- Te2Br6 (space group C2/m, #12): HSE06 calculated Eg 0.00 eV
- PbIBr (space group Pnma): PBE cell volume per atom 46.4 Å^3/atom
- manganese aluminate spinel (space group Fd-3m, #227): r2SCAN+U+rVV10 net spin moment 0.00 μ_B/atom
- β-molybdenum diboride: PBE theoretical density 7.09 g/cm^3, ΔE vs. competing phases -57 meV/atom, cohesive energy 6.72 eV atom⁻¹, DOS(EF) 0.33 per eV per atom; vs observed: density 7.12 g/cm³ (rhomb); MoB2 (hexagonal, P6/mmm): cohesive energy 6.55 eV per atom (atomization energy from thermochemical data at 298 K)
- ScV2Ga4 (space group I4/mmm, #139): r²SCAN theoretical density 6.60 g/cm^3, DOS(EF) 0.43 per eV per atom
- KSc2InSe4 (space group P-6m2, #187): r2SCAN+rVV10 theoretical density 4.58 g/cm^3, ΔE vs. competing phases 19 meV/atom, cohesive energy 4.47 eV atom⁻¹
- Cs2HfTe3 (space group C2/m): PBE E_f -0.95 eV atom⁻¹
- CuZnS4 (space group P21/c, #14): r2SCAN+rVV10 cell volume per atom 16.6 Å^3/atom